Computed values

At the PET-MAD-S 1.6 (machine-learned potential) level, Br<sub>2</sub>CsGeI [Amm2] shows an enthalpy of formation of -1.26 eV atom⁻¹.

According to DFT-PBE, Li<sub>8</sub>OSe<sub>3</sub> [Pm-3m] has an average volume per atom of 15.3 Å³ per atom.

According to DFT-PBE, CdMg<sub>2</sub>O<sub>4</sub>Zn [P3m1] (+1.2% (11-20) biaxial strain) (remark: without LO-TO splitting) has a highest phonon wavenumber at q = 0 (without LO–TO splitting) of 588 1/cm.

At the DFT (LDA) level, HfIn<sub>2</sub>Si<sub>2</sub>Ta [P-3m1] (cell parameters taken from In<sub>2</sub>HfZrSi<sub>2</sub>) shows a mean density of states in a window of roughly ±0.2 eV centred on E<sub>F</sub> of 0.636 states/eV per atom.

At the DFT-PBE level, O<sub>2</sub>Sn [P6<sub>2</sub>22] shows a theoretical minimum direct band gap of 2.096 eV. In the lab, O2Sn (P42/mnm) shows a band gap of 3.5 eV (n-type electrode).

At the MACE-MPA-0 (machine-learned potential) level, Lu<sub>2</sub>NbO<sub>8</sub>Ta [P2] (-1.2% (010) biaxial strain) shows an average volume per atom of 12.1 Å³ per atom.

According to MACE-MPA-0 (machine-learned potential), CdIn<sub>5</sub>Li<sub>6</sub> [P3m1] (-2.4% (0001) biaxial strain) has a total energy per atom referenced to zero strain of 6.698 meV/atom and a mean in-plane normal stress in the tension-positive convention of -2.384 GPa.

At the SevenNet-l3i5 (machine-learned potential) level, Fe<sub>2</sub>MnNi<sub>2</sub>Pd [Cm] (remark: without LO-TO splitting) shows a highest phonon wavenumber at q = 0 (without LO–TO splitting) of 260 1/cm.

At the WC level, a sheet of GeTe shows a theoretical bandgap energy of 0.65 eV.

According to vdW-DF-cx, Ag<sub>3</sub>BrS [R3] (remark: doubtful) has a hole effective mass (harmonic mean over directions) of 1.118 m_e.

According to PET-OMat-S (machine-learned potential), TaWO4 [P-421m] (+1.5% uniaxial strain along [100]) has an average volume per atom of 12.6 Å³ per atom.

At the rSCAN level, Al<sub>2</sub>AsGa<sub>2</sub>P<sub>3</sub> [Pm] (+2.4% (100) biaxial strain) shows an average volume per atom of 21.9 Å³ per atom.

At the DFT (LDA) level, Al<sub>2</sub>GaInO<sub>6</sub> [Cm] (+1.5% [001] uniaxial strain) shows a longest Al–X distance (X = first-shell neighbor) of 2.110 Å and a mean transverse strain ε<sub>trans</sub> of -0.834 %.

At the DFT-PBEsol level, PPb<sub>3</sub>Sb [Pmm2] shows a density ρ of 7.609 g/cm^3, an average nearest-neighbor distance of 2.927 Å, an a-axis lattice constant of 4.482 Å, a b-axis lattice constant of 5.577 Å, a c of 6.760 Å and a Pb-site bond distance averaged over the first neighbor shell of 3.215 Å.

At the WC level, AlCo<sub>4</sub>InRu<sub>2</sub> [R-3m] shows a net magnetization of 1.08 μB/atom.

At the PBE0@PBE level, a sheet of Pb2SSe shows a theoretical minimum direct band gap of 2.322 eV.